DFT results

Formula, Space group, System, Method, Remark, Result
clean silicon (111) surface with a 2×2 array of adatoms, -, "neutral Sb atom on Si's site, 1.54 nm² slab cell", r2SCAN+rVV10, -, mean length of the Sb atom's bonds to the host (in an adatom's place) 2.77 Å; mean length of the Sb atom's bonds to the host (in the top atomic layer (a site that bears an adatom)) 2.68 Å; mean length of the Sb atom's bonds to the host (in the top atomic layer (a threefold site)) 2.58 Å; mean Sb–host bond distance with Sb in the 2nd atomic layer 2.60 angstrom; mean Sb–host bond length with Sb two atomic layers below the topmost layer 2.59 angstrom; average bond length between a Sb atom in the sixth atomic layer and its host neighbors 2.56 angstrom
hafnium oxide (HfO₂), -, "primary O recoil, monoclinic baddeleyite structure, axes a < b < c, β = 99°, bonded to 4 Hf, 192-atom cell at 0 K, kicked along [0.17 -1 0.28], 30° from pointing at a bonded neighbour, on a line that passes 1.1 Å from the Hf atom 1.9 Å ahead, one trajectory after a recoil of 35.7 eV", r2SCAN molecular dynamics, -, E_kin of the PKA at 315.08 fs 0.14 eV; E_kin of the PKA at 468.82 fs 0.09 eV
"Si(111), with one H on each top Si atom", -, "etch step (*Si)SiBr3 + Br(g) → *Si• + SiBr4(g) (Br• breaking the last Si-Si back bond), 1.15 nm² cell", rev-vdW-DF2//r2SCAN+rVV10, not checked against measurements; its electronic state is in doubt, desorption energy of the volatile product 0.39 eV
α-quartz SiO2(10-10) with 7.6 vicinal silanols per nm², -, "band of the Si-O stretch of OH bonded to Si (mixed with the motion of the slab's own bonds; the higher in wavenumber of 2 such; 5 modes per cell), lateral cell size 1.3 nm²", r2SCAN+rVV10, such values missed their lab check in r2SCAN+rVV10, ν̃_harm of the band's lowest-wavenumber component 957 cm⁻¹; maximum harmonic wavenumber among the band's modes 990 cm⁻¹
bare Ru(0001), -, "surface Ru atom (bonded to H and 9 Ru; level with the adsorbate-free surface's top heavy atom; one of 4 alike) beside reacted Ru(EtCp)2 (split into C14H16Ru (on Ru) and 2 × H (on Ru)), coverage 0.99 per nm²", PBEsol ΔSCF on r2SCAN+rVV10 geometries, "its lab check passed, but had no case like this; other products may be lower", Fermi-referenced Ru 3d5/2 XPS binding energy calibrated to a single measured peak 279.66 eV; Ru 3d5/2 binding energy shift relative to the substrate peak -0.33 eV
bare Mo(110), -, "surface Mo atom (bonded to 10 Mo, and to N of the adsorbate; 0.1 Å above the adsorbate-free surface's top heavy atom; one of 2 alike) beside the adsorbed product of the step SiH3(NiPr2) → SiH3* + NiPr2*, coverage 0.89 per nm²", r2SCAN ΔSCF on r2SCAN+rVV10 geometries, "its lab check passed, but had no case like this; the product may have lower forms", Fermi-referenced Mo 3d5/2 XPS binding energy calibrated to a single measured peak 227.81 eV; Mo 3d5/2 binding energy shift relative to the substrate peak -0.08 eV; initial-state contribution to the Mo 3d5/2 core-level shift relative to the substrate peak 0.02 eV; final-state component of the Mo 3d5/2 CLS (referenced to the substrate line) -0.10 eV
wurtzite GaN co-doped with Zn (8.33% of cation sites) and Si (8.33% of cation sites), -, "fully relaxed Ga₄₀Zn₄Si₄N₄₈ supercell, one special quasi-random structure", DFT-LDA, not checked against measurements, longitudinal sound velocity v33^D 8.18 km s⁻¹
ZnInGaO4, R3m, "B on Zn's site, ordered model, charge +1, no free-carrier scattering, 1e20 defects/cm³", r2SCAN + T-matrix and Boltzmann transport, "this method missed its lab check on dopants that give free carriers; the real, disordered material conducts heat much less well", "avg. phonon-defect scattering rate (ΔM only, f = 0.5 THz) 0.0035 ns⁻¹; avg. phonon-defect scattering rate (ΔM only, f = 1 THz) 0.056 ns⁻¹; avg. phonon-defect scattering rate (ΔM only, f = 1.5 THz) 0.28 ns⁻¹; avg. phonon-defect scattering rate (ΔM only, f = 2 THz) 0.97 ns⁻¹; avg. phonon-defect scattering rate (ΔM only, f = 3 THz) 10 ns⁻¹; avg. phonon-defect scattering rate (ΔM only, f = 4 THz) 25 ns⁻¹"
Yb in place of Al at the 180° domain wall on (10-10) in wurtzite AlN, -, "the zigzag inversion boundary IDB*, charge 0, one defect per 93 Å² of wall", r2SCAN+rVV10, not checked against measurements, "trapping energy of the defect at the domain wall, positive if attractive 0.038 eV; abs(E_domain 1 − E_domain 2) of the defect 0.000 eV"
interstitial F in amorphous In-Ga-Zn-O with an In:Ga:Zn atomic ratio of 3:1:2, -, "fluoride site in the -1 state, F bound to 2 In (2.07, 2.11 Å), EF at the CB edge, ref. ½F₂", HSE06 (relaxed in HSE06), a learned potential made the glass; not checked against measurements; one site in one model, energy of formation for charge state -1 -3.18 eV
the gas-phase dissociation LaCl2(NEtMe) → LaCl(NEtMe) + Cl, -, -, ωB97M-V//ωB97X-D3(BJ), not checked against measurements, D_0 5.52 eV
the gas-phase dissociative electron attachment e⁻ + MoH2F → MoHF + H⁻, -, -, ωB97M-V//ωB97X-D3(BJ), not checked against measurements, 0 K thermochemical threshold energy 1.82 eV
near-interface W_Ga with added H in a-SiO₂/a-InGaZnO₄ (model 2), -, "6.8 Å deep in a-InGaZnO₄, measured from interface 1", HISS, one site in one model; includes a wider rearrangement of the stack; an unsure charge correction; not checked against measurements, "E_reaction (passivation, H₂ reservoir) at EF = E_midgap of amorphous InGaZnO₄, negative for exothermic -2.47 eV"
cubic dysprosium oxide, -, "substitutional Al on the Dy site, lattice site of multiplicity 8 and Wyckoff letter a, bonded to 6 O, bond lengths averaging 2.28 Å", r2SCAN with HSE06 band edges + a polaron self-interaction correction, the host's gap may be too narrow; the carriers probably lie mostly on the host's atoms; 4f levels left out, (+/0) defect level above the top of the valence band 1.05 eV; (+/0) defect level below the bottom of the conduction band 4.41 eV
the reaction Mo(N(CH3)2)4* → Mo(N(CH3)2)3* + N(CH3)2* on Si-terminated Mo3Si(110), -, -, RPBE//rev-vdW-DF2, "an adsorbed state has a lower form, perhaps behind a barrier; no saddle was found on the path", E_max(proposed path) − E(adsorbed reactant) 0.52 eV
palladium triphosphide (PdP₃), Im3̄, r2SCAN-relaxed structure, r2SCAN + Boltzmann transport with a constant relaxation time, this method missed its lab check on Hall coefficients for a constant mean free path, initial slope dρ_H/dB of the ordinary Hall resistivity at 295 K (negative if electron-like) 4.57 ×10⁻¹⁰ m³/C
a-Ga-Zn-O (cation ratio Ga:Zn = 5:1), -, "Ga atom (neighbours O at 1.82, 1.87, 1.92 and 1.98 Å; nearest metal Ga at 2.84 Å; 1.67 Å from the defect) at an O vacancy (charge +1; the missing O was bonded to 3 Ga; nearest metals Ga at 1.7 Å, Ga at 1.7 Å, Ga at 1.9 Å, Ga at 3.2 Å and Zn at 3.3 Å)", LAK on r2SCAN geometries, not checked against measurements; a learned potential made the glass; the isotropic part lacks core polarization; this form is never the stable one in HSE06, Fermi contact term of the ⁶⁹Ga nucleus 564 MHz; principal value of A(⁶⁹Ga) with the smallest magnitude 535 MHz; intermediate-magnitude ⁶⁹Ga A-tensor principal component 536 MHz; ⁶⁹Ga hyperfine tensor eigenvalue of greatest magnitude 621 MHz
gas-phase silyl group transfer between MoO₂Cl₂ and SiHCl₃ producing MoO₂(SiCl₃)Cl and HCl, -, -, ωB97X-D3(BJ), -, "reacting Mo-Cl bond length in reactant 1 2.24 angstrom; Mayer bond order of the reacting Mo-Cl bond in the first reactant 1.00; Hirshfeld partial charge on the Mo atom of the first reactant 0.89 e; d(H–Si) of the reacting bond in the second reactant 1.47 angstrom; H-Si Mayer BO (reacting bond, reactant 2) 0.94"
copper (Cu), Fm3̄m, "(7 5 1̄) facet, stepped surface with (110) terraces, unreconstructed", RPBE on rescaled PBEsol geometries, not checked against measurements, E_vac − EF 4.16 eV
cleavage of adsorbed CH₂C into CH₂* and C* at the CsCl-type RuSi(110) surface terminated by Ru and Si atoms, -, -, harmonic transition-state theory on RPBE//rev-vdW-DF2, -, "log10 of the forward rate coefficient in s⁻¹ at 200 °C -10.7; log10 of the forward rate coefficient in s⁻¹ at 300 °C -6.5; log10 of the forward rate coefficient in s⁻¹ at 400 °C -3.6; log10 of the site-normalized backward rate constant in s⁻¹ at unit coverages, 300 °C 6.6"
CH₂C(O)CHC(C)O adsorbed on the Rh (211) facet, -, -, r2SCAN+rVV10//rev-vdW-DF2, the same calculation in rev-vdW-DF2 missed its lab check; the slab's lower magnetic state isn't used, formation energy w.r.t. CH₄(g) + H₂O(g) + H₂(g) 5.49 eV
amorphous Si₃N₄ slab terminated by NH₂ (4.3 nm⁻²) and NH (4.3 nm⁻²), -, "N atom (bonded to 2 C and Mo; 3.1 Å above the adsorbate-free surface's top heavy atom; one of 2 alike) of intact adsorbed Mo(NMe2)4, surface concentration Γ = 0.86 nm⁻²", PBEsol ΔSCF on r2SCAN+rVV10 geometries, "its lab check passed, but had no case like this; one small patch, and a learned potential made the glass; the surface is metastable, as it has a lower form; partly dissociated, with a bond stretched by over 18%; a bond of the surface opens", N 1s XPS binding energy referred to the vacuum level of the surface before adsorption and calibrated to a single measured peak 403.14 eV; N 1s binding energy shift relative to the substrate peak 1.98 eV
"O-deficient site (V_O) with 2 H added, close to the a-Al₂O₃/a-InGa₃Zn₂O₈ interface", -, "0.4 Å deep in a-Al₂O₃, measured from interface 2", HSE06 hybrid DFT, one site in one model; includes a wider rearrangement of the stack; a lower structure may be missing; the passivant doesn't stay bonded at the defect; an unsure charge correction; not checked against measurements, "E_reaction (passivation, H₂ reservoir) at EF = E_midgap of amorphous InGa₃Zn₂O₈, negative for exothermic -2.93 eV"
calcium fluoride (CaF₂), Fm3̄m, "substitutional La on the Ca site, charge-state-specific ground-state geometry", HSE06 hybrid DFT, not checked against measurements, (+/0) defect level above the top of the valence band 8.59 eV; rate of change with pressure of ET − EV for the (+1/0) level 18 meV/GPa; pressure derivative of the (+1/0) level depth below the conduction-band minimum 58 meV/GPa
"HCl/NiSi(010) (Ni/Si-terminated, axis convention b < a < c)", -, -, rev-vdW-DF2, -, Cl-H bond length of the adsorbed species 1.32 angstrom
the gas-phase reaction ZrMe4 + NH3 → ZrMe3(NH2) + CH4, -, -, ωB97M-V//PBE0-D3(BJ), not checked against measurements; the barrier from the reactants' complex may be much higher, "one-step enthalpic barrier at 298 K, measured from the isolated reactants 31.3 kJ/mol; single-step activation free energy from separated reactants at 298 K and 1 bar 73 kJ/mol; single-step activation free energy from separated reactants at 500 K and 1 bar 100 kJ/mol; single-step activation free energy from separated reactants at 700 K and 1 bar 127 kJ/mol"
gas-phase reaction [BH2(NH2)]2 → 2 BH2(NH2), -, -, a collision-limit estimate on ωB97M(2)//PBE0-D3(BJ), not checked against measurements, common logarithm of an upper bound on the high-pressure-limit rate constant in s⁻¹ at 200 °C 12.0
electron-induced dipolar dissociation (DD) of an isolated XeF molecule into Xe⁺ and F⁻, -, -, r2SCAN-D4//ωB97X-D3(BJ), not checked against measurements, 0 K thermochemical threshold energy 9.28 eV
extra F atom at an interstitial site in an Ru(0001)/a-HfO₂/Ru(0001) sandwich, -, "interface 1, 2.7 Å on the electrode side, density per area 10.5×10¹³ cm⁻²", HSE06 hybrid DFT, one site in one model; run without spin; not checked against measurements, "formation energy with EF at the electrode Fermi level, relative to F₂ molecules 3.20 eV"
gaseous c-C4H7F⁺, -, "doublet, cation of: fluorocyclobutane", ωB97X-D3(BJ), -, ZPE 2.744 eV
gas-phase reaction TiCp(OMe)3 + NH3 → Ti(NH2)(OMe)3 + CpH, -, -, transition-state theory on PBE0-D3(BJ), not checked against measurements; the barrier from the reactants' complex may be much higher, log10 k_eff (s⁻¹) per molecule at 100 Pa co-reactant pressure and 200 °C -9.2; log10 k_eff (s⁻¹) per molecule at 100 Pa co-reactant pressure and 300 °C -7.2; log10 k_eff (s⁻¹) per molecule at 100 Pa co-reactant pressure and 400 °C -5.7
H atom elimination from TaHCl upon gas-phase electron capture to leave the TaCl⁻ anion, -, -, r2SCAN-D4//ωB97X-D3(BJ), "not checked against measurements; includes a large, rough spin-orbit shift; a ground state's spin is unsure", 0 K thermochemical threshold energy 1.90 eV